* GeSb$_2$Te$_4$, neutral Ge-on-Te antisite (next to 3 Sb) in a sheet, 28-atom host supercell, chemical potentials taken from the elemental phases: LDA (remark: doubtful: it includes the strain energy of another functional's geometry) E$_{form}$ 1.42 eV
* Zr$_2$V$_3$Pt (space group P6$_3$/mmc), neutral vanadium vacancy, 36-atom host supercell, chemical potentials taken from the elemental phases: MACE-MPA-0 (machine-learned potential) E$_{form}$ 2.05 eV
* Ca$_2$NCl (space group P6$_3$/mmc), neutral Cl vacancy, 32-atom host supercell, chemical potentials taken from the elemental phases: r2SCAN E$_{form}$ 4.96 eV
* CaAu$_{10}$Cu$_2$ (space group P-1), neutral Au-on-Cu antisite, 26-atom host supercell, chemical potentials taken from the elemental phases: r2SCAN E$_{form}$ 0.25 eV